| compound | case | method | remark | harmonic frequency [cm-1] |
|---|---|---|---|---|
| low-cristobalite SiO2(101) (single-silanol coverage: 4.9 nm⁻²) | band of the O-H stretch of weakly hydrogen-bonded OH bonded to Si (the 3rd highest in wavenumber of 3 such; one mode per cell) at the reacting site after the step Hf-O-H* + ZrCl4 → Hf-O-ZrCl3* + HCl (earlier: HfCl4 binds at O-H and loses Cl as HCl, then H2O replaces the grafted group's Cl with OH, releasing HCl (three times)), lateral cell size 1.6 nm² | rev-vdW-DF2 | such values missed their lab check in r2SCAN+rVV10; the product may have lower forms | 3479 |